We ran a dielectric-dependent hybrid with spin–orbit coupling on PbSnO3/KTa0.75Nb0.25O3 on NdScO3(001) and found that its valence band step from KTa0.75Nb0.25O3 to PbSnO3 is 0.559 eV, its theoretical bandgap of PbSnO3 is 3.064 eV and its theoretical bandgap of KTa0.75Nb0.25O3 is 3.395 eV.
We ran r²SCAN+rVV10 on a CuAu(101)/NiSi2(110) stack and found that its work of separation is 2.49 J/m², its adhesion work (no more than twice the surface energy of the metal) is 2.49 J/m², its wetting angle θ is 39 ° and its interlayer distance at the interface is 2.01 angstrom.
We ran r²SCAN+rVV10 with HSE06 band edges on I4/mmm TiAl3(101) on Ia-3 La2O3(110) (remark: this method failed a lab check: a barrier's change between two metals on one substrate) and found that its Schottky barrier Φ_n is 0.97 eV and its Schottky barrier Φ_p is 3.94 eV.
We ran r²SCAN with hybrid band edges on a Si0.8Ba0.2O1.8/4H-SiC stack (remark: a learned potential made the glass) and found that its valence band step from Si0.8Ba0.2O1.8 to 4H-SiC is 2.47 eV.
We ran r²SCAN+rVV10 with dielectric-dependent hybrid r²SCAN band edges on the tetragonal ZnSiAs2(100)/cubic CuCl(100) heterojunction, fit 2 (remark: this method missed its lab check) and found that its valence band step from CuCl to ZnSiAs2 is 1.14 eV and its conduction band step from CuCl to ZnSiAs2 is -0.14 eV.
We ran r²SCAN with HSE06 band edges on PdGa5 on 6H-SiC(0001) (remark: this method failed its lab check) and found that its Schottky barrier Φ_n is 1.24 eV and its Schottky barrier Φ_p is 1.67 eV.
We ran r²SCAN+rVV10 on the tetragonal BaCu2O2(100)/tetragonal Ba2CaWO6(101) interface and found that its work of separation is 1.52 J/m², its shortest nearest-neighbour distance across the interface is 1.80 angstrom and its dipole potential step across the interface is 1.64 eV.
When the orthorhombic BaAg2(011)/monoclinic Pt3Si(11-1) interface is calculated with r²SCAN+rVV10, the work of separation is 2.12 J/m², the shortest nearest-neighbour distance across the interface is 2.71 angstrom and the contact potential difference Φ(BaAg2) − Φ(Pt3Si) is -3.03 eV.
When F-43m AlAs(110) on Fdd2 PtF4(110) is calculated with r²SCAN+rVV10 with HSE06 band edges, the valence band step from PtF4 to AlAs is 1.60 eV and the conduction band step from PtF4 to AlAs is 0.28 eV.
We ran r²SCAN with HSE06 band edges on the largely disordered Ca3Au/HfO2 interface, interfacial oxygen 7 nm⁻² (remark: a learned potential made the glass; doubtful) and found that its Schottky barrier Φ_p is 4.681 eV.
We ran r²SCAN with HSE06 band edges on Os on Cd2SeTe(110) (remark: this method failed a lab check: a barrier's change between two contacts on one III–V crystal; this method failed a lab check: a barrier's change between two nitrides or other such compounds on Si or Ge) and found that its Schottky barrier Φ_n is -0.29 eV and its Schottky barrier Φ_p is 1.38 eV.
When the interface of SrGe0.5Sn0.5O3 with Ca0.5Ba0.5TiO3, (001) orientation, at the in-plane lattice constant of SrTiO3 is calculated with a dielectric-dependent hybrid with spin–orbit coupling (remark: this method failed a lab check: barrier for electrons), the conduction band step from SrGe0.5Sn0.5O3 to Ca0.5Ba0.5TiO3 is 0.331 eV.
When Fm-3m LaSe(100) on R-3m RbLuSe2(0001) is calculated with r²SCAN+rVV10 with HSE06 band edges (remark: this method failed a lab check: a barrier's change between two metals on one substrate), the Schottky barrier Φ_n is 2.58 eV and the Schottky barrier Φ_p is 0.08 eV.
When the tetragonal Hf3Ge2(111)/monoclinic As2Te3(100) interface is calculated with r²SCAN+rVV10, the shortest nearest-neighbour distance across the interface is 2.46 angstrom and the dipole potential step across the interface is -0.52 eV.
We ran r²SCAN+rVV10 on C2/m As2Te3(001) on I222 Ag2BaSnSe4(010) and found that its work of separation is 0.24 J/m², its shortest nearest-neighbour distance across the interface is 3.17 angstrom and its dipole potential step across the interface is -0.01 eV.
We ran a dielectric-dependent hybrid with spin–orbit coupling on the interface of PbSn0.25Hf0.75O3 with KNb0.25Ta0.75O3, (001) orientation, at the in-plane lattice constant of NdScO3 and found that its valence band step from KNb0.25Ta0.75O3 to PbSn0.25Hf0.75O3 is 0.722 eV, its theoretical bandgap of PbSn0.25Hf0.75O3 is 3.080 eV and its theoretical bandgap of KNb0.25Ta0.75O3 is 3.395 eV.